DFT results

Sn-site Sb in Sr3Sn2O7 [Cmcm] (1 out of 4) was studied in r²SCAN (remark: doubtful: two programs disagree under PBEsol), where its energy of substitution equals 1.66 eV.
Within PBE, As substituting for Se in HfSSe [P-6m2] (1 in 8) (remark: doubtful: it includes the strain energy of another functional's geometry) is found to have an energy of substitution of 1.85 eV.
Ru4Pb4O13 [I-4m2] was studied in RPBE, where its near-Fermi-level density of states (DOS, window half-width ≈ 0.4 eV) equals 0.542 states/eV per atom.
Within MACE-MPA-0 (machine-learned potential), InAl2Ga3N6 [Cm] is found to have a longitudinal sound speed in the polycrystalline material of 7.399 km s⁻¹, a transverse elastic wave velocity in the polycrystal of 4.270 km s⁻¹ and a Debye temperature from elastic constants of 617.0 K.
Within PBEsol, the (10-10) facet of Mo3TlTe3 [P6_3/m] (t_film = 8.2 Å) is found to have a surface energy γ of 0.14 J/m^2.
Within r²SCAN, NaLi3H4 [Pm-3m] (remark: doubtful) is found to have a reciprocal of the direction-averaged inverse hole effective mass of 0.726 m_0.
Within LDA, the (100) facet of orthorhombic zinc silicon nitride [Pna2_1] (t_film = 10.5 Å) (remark: doubtful: it includes the strain energy of another functional's geometry) is found to have a surface energy γ of 2.46 J/m^2.
Within rSCAN, the (100) surface of GaAlP2 [Pmn21] (3.8 Å film) is found to have a CBM depth below vacuum of 3.81 eV.
Within PBE0@PBE, the (11-20) facet of MgZnSe2 [P3m1] (t_film = 8.3 Å) is found to have an E_vac − E_VBM of 7.07 eV.
The (100) facet of zirconium oxide [P4_2/nmc] (t_film = 9.0 Å) was studied in PBEsol, where its CBM depth below vacuum equals 2.13 eV. As measured, ZrO2 (phase not stated) has an electron affinity of 2.5 eV.
Within r²SCAN, Ti substituting for Nb in NbWMo [P3m1] (1 in 9) is found to have a near-Fermi-level density of states (DOS, window half-width ≈ 0.4 eV) of 0.522 states/eV per atom.
Within r²SCAN, the (110) facet of HfTiSi4 [F222] (t_film = 8.4 Å) is found to have a WF of 4.11 eV.
Within PBE, Ir4AlGa3 [Im-3m] (remark: doubtful: it includes the strain energy of another functional's geometry) is found to have a mixing energy relative to IrGa and IrAl in the Pm-3m structure of 11.11 meV per atom.
Within PBEsol, Bi2NbVO8 [I-4m2] is found to have a volume per atom of 14.8 Å³ per atom.
Within LDA, the (001) facet of silver(I) carbonate [P2_1/m] (t_film = 9.8 Å) is found to have an E_vac − E_VBM of 6.36 eV.
Within PET-MAD-S 1.6 (machine-learned potential), Al2InB3N6 [P31m] is found to have a Debye temperature from elastic constants of 684.4 K.